First-principles data

We ran RPBE on sodium oxide (Na2O) [Pn-3m] (on the lattice of Ag2O) (remark: without LO-TO splitting) and found that its highest phonon wavenumber at q = 0 (without LO–TO splitting) is 521 cm^-1.

When CGe6Sn [P3m1] is calculated with DFT (LDA), the atomic volume is 20.9 Å³ per atom.

We ran DFT-PBEsol on titanium sulfide (TiS2) [P-3m1] (-3% biaxial strain in the (0001) plane) and found that its calculated energy band gap is 0.00 eV. In the lab, unstrained TiS2 (C6, P-3m1) shows an optical gap of 0.7 eV (298 K, Ti1+xS2, x near 0).

When a sheet of S3Sb2 is calculated with DFT-r2SCAN, the CBM depth below vacuum is 4.08 eV.

We ran PBE+U on Co5Al3O9F [Pm] and found that its lattice parameter a is 7.930 Å, its b-axis lattice constant is 3.039 Å, its lattice parameter c is 9.586 Å and its angle between the a and c axes of the conventional cell is 112.0 deg.

We ran PET-MAD-S 1.6 (machine-learned potential) on PdZnAl6 [Pmmm] and found that its formation energy from the elements is -0.20 eV atom⁻¹.

When hafnium titanium nitride (HfTiN2) [P4/mmm] is calculated with DFT-PBE, the density of states within about 0.2 eV of the Fermi energy is 0.405 states/eV per atom and the average Fermi velocity is 7.399 10⁵ m/s.

We ran DFT-PBEsol on barium hafnium oxide (BaHf2O5) [C2/m] (+2.25% uniaxial strain along [010]) (remark: doubtful) and found that its longest Hf bond length in the first coordination shell is 2.321 Å.